RPBE on rescaled rev-vdW-DF2 geometries gives the RuAl(110) slab with one Cu atom substituted at the Ru site 4.2 Å below its Al/Ru-terminated surface (remark: the same calculation in rev-vdW-DF2 missed its lab check on pure metals) an E_f(Cu_Ru) with respect to solid Cu and Ru of 0.33 eV. r²SCAN+rVV10 predicts that AlCl3 adsorbed on Ge(110), with one H on each top Ge atom (coverage 0.74 per nm², intact) (remark: not checked against measurements) has a binding energy relative to ½ Al2Cl6 (negative = more stable than ½ Al2Cl6) of -0.04 eV. PBEsol predicts that the band of the antisymmetric N-H stretch of NH2 bonded to Si (2 modes per cell) on amorphous Si2N2O surface terminated with 1.7 NH2, 3.4 OH and 3.4 NH groups per nm² (lateral cell size 1.2 nm²) (remark: such values missed their lab check in r2SCAN+rVV10; one small patch, and a learned potential made the glass) has a harmonic band position averaged over modes with intensities as weights of 3521 cm⁻¹. HSE06 gives Pd2PbBi (Cm) (crystal structure from r2SCAN, cell edges c, a, b in order of increasing length) an average carrier speed at the Fermi level of 7.69 ×10⁵ m/s. HSE06 gives Zr5Pt3 (P63/mcm) (geometry optimized at the r²SCAN level) a ballistic conductance per unit area across the (0001) plane of 0.459 ×10¹⁵ S/m², a ballistic conductance per unit area across the (10-10) plane of 0.207 ×10¹⁵ S/m², a ballistic conductance per unit area across the (11-20) plane of 0.206 ×10¹⁵ S/m² and a ballistic conductance per unit area across the (10-11) plane of 0.419 ×10¹⁵ S/m². r²SCAN + Boltzmann transport gives φ-AgIn2 (remark: this method missed its lab check) an electron-phonon resistivity at 673 K along [100] of 28.6 micro-ohm cm, a phonon-limited electrical resistivity along c at 673 K of 31.3 micro-ohm cm and an orientationally averaged phonon-limited resistivity at 673 K of 29.4 micro-ohm cm. PBEsol + Boltzmann transport predicts that atomically smooth, adsorbate-free Y-terminated YSi(010) with the CrB structure ((Si) subsurface layer 0.68 Å below the top layer as cut, p(1×1) cell) (remark: the same calculation in r2SCAN missed its lab check on pure metals) has a fraction of drift momentum lost in surface scattering, 1 - p (0 if specular) of 0.073, a resistivity increase due to surface scattering times film thickness, per surface, for thick films, averaged over the direction of current flow of 3.76 μΩ cm nm, a thickness-normalised excess resistivity Δρ·d for one surface of a thick film, current in the [001] direction of 1.39 μΩ cm nm, a thickness-normalised excess resistivity Δρ·d for one surface of a thick film, current in the [100] direction of 6.13 μΩ cm nm, an unrelaxed 1 − p, with p the Fuchs specularity parameter (0 for specular reflection) of 0.071 and a (ρ − ρ_bulk)·d per surface of a thick film in the fully diffuse limit of 51.20 μΩ cm nm. transition-state theory on r²SCAN on r²SCAN+rVV10 geometries predicts that one He atom in hydrogenated amorphous silicon carbide (SiC:H) with 42% H (modelled as Si40C44H60) (remark: not checked against measurements; the glass is a bond-switching model; uncertain by an order of magnitude or more; a real film may be far more permeable) has a 5-cell median of log₁₀ permeability at 25 °C in the dilute limit, with permeability in mol·m/(m²·s·Pa) of -24.2, a 5-cell median of log₁₀ permeability at 200 °C in the dilute limit, with permeability in mol·m/(m²·s·Pa) of -20.2 and a 5-cell median of log₁₀ permeability at 400 °C in the dilute limit, with permeability in mol·m/(m²·s·Pa) of -18.1. r²SCAN on r²SCAN+rVV10 geometries gives the 8-cation-layer unsupported (110) slab of polar Pmn2_1 HfO2 (indices in the a, b, c = 3.4, 5.1, 3.8 Å setting, adsorbate-free) (remark: not checked against measurements) a surface formation energy (mean of both faces) of 1.4 J/m2, an energy with respect to the bulk monoclinic (P21/c) phase of 381.9 meV per cation, a parent-crystal ΔE vs. bulk monoclinic (P21/c) of 125.0 meV per cation and an absolute vacuum-level difference between the two surfaces of 0.01 eV. detailed balance with unit sticking on optB88-vdW//rev-vdW-DF2 gives AlH2Cp adsorbed on Al/Co-terminated CoAl(110) (remark: the same calculation in rev-vdW-DF2 missed its lab check on binding energies) a desorption rate constant at 200 °C, log10(k/s⁻¹) of -18.6, a desorption rate constant at 300 °C, log10(k/s⁻¹) of -12.0 and a desorption rate constant at 400 °C, log10(k/s⁻¹) of -7.4. PBE0-D3(BJ) predicts that gaseous [AlH3]2 has an electric dipole moment of 0.00 D, an energy of the highest-lying occupied molecular orbital of -8.61 eV, a calculated E_gap (HOMO-LUMO) of 7.47 eV, a vibrational zero-point energy of 113.9 kJ mol⁻¹, a S°(298 K) of 276 J/(mol K) and a harmonic wavenumber of the most intense infrared absorption of 1468 cm⁻¹. RPBE ΔSCF on r²SCAN+rVV10 geometries predicts that a C atom (in CO; bonded to O, and to Ni of the surface) of reacted Cr(CO)6 (split into C5CrO5 (on Ni and Si) and CO (on Ni)) on pristine NiSi(010) in the Pnma setting with b as the smallest lattice parameter (adsorbed at a surface density of 0.89 × 10¹⁴ per cm²) (remark: not checked against measurements; the thin slab distorts; the surface is metastable, as it has a lower form; other products may be lower) has a binding-energy shift ΔE_b of the C 1s photoemission peak after adding the work function of the surface without adsorbates, taking C attached to O and Cr in gas-phase Cr(CO)6 as zero of -2.73 eV.